DFT results

- SnCu2Ag in Cmcm, (001) facet, 8.8 Å slab: PBEsol electronic DOS in a window of about ±0.2 eV centered on the Fermi energy 0.303 states/eV per atom
- NiTiGe2 in Pmn2_1, (100) facet, 5.8 Å slab: r2SCAN electronic DOS in a window of about ±0.2 eV centered on the Fermi energy 0.732 states/eV per atom
- Al4CuRu in P4/mmm, (101) facet, 6.7 Å slab: PBE (remark: doubtful) electronic DOS in a window of about ±0.2 eV centered on the Fermi energy 0.509 states/eV per atom
- Ga3PtY in I-4m2: r2SCAN electronic DOS in a window of about ±0.2 eV centered on the Fermi energy 0.394 states/eV per atom
- B2 FeCo in Pm-3m, (110) facet, 7.9 Å slab: LDA electronic DOS in a window of about ±0.2 eV centered on the Fermi energy 0.754 states/eV per atom, maximum atom-resolved spin moment 2.870 μB
- rock-salt SnC, (001) facet, 4.7 Å slab: PBEsol (remark: doubtful) electronic DOS in a window of about ±0.2 eV centered on the Fermi energy 0.655 states/eV per atom
- PdNbY in I4mm, (110) facet, 9.1 Å slab: PBE electronic DOS in a window of about ±0.2 eV centered on the Fermi energy 1.070 states/eV per atom
- Ag in R-3m, (11-20) facet, 7.2 Å slab: PBEsol electronic DOS in a window of about ±0.2 eV centered on the Fermi energy 0.244 states/eV per atom
- SnCu3 in P6_3/mmc, (0001) facet, 8.5 Å slab: rSCAN electronic DOS in a window of about ±0.2 eV centered on the Fermi energy 0.271 states/eV per atom
- YP in Fm-3m, (001) surface, 11.2 Å film: PBE electronic DOS in a window of about ±0.2 eV centered on the Fermi energy 0.083 states/eV per atom
- CsCl-type CoGa, (110) facet, 8.2 Å slab: LDA (VWN) electronic DOS in a window of about ±0.2 eV centered on the Fermi energy 0.816 states/eV per atom
- AlNiCoRu in F-43m: PBEsol electronic DOS in a window of about ±0.2 eV centered on the Fermi energy 1.018 states/eV per atom, average electron speed at the Fermi level 1.920 10⁵ m/s, spin polarization P close to the Fermi level 18.45 %, modulus of rigidity (Hill average) 73.70 GPa, Hill Young's modulus E_H 198.6 GPa, elastic stiffness c11 246.2 GPa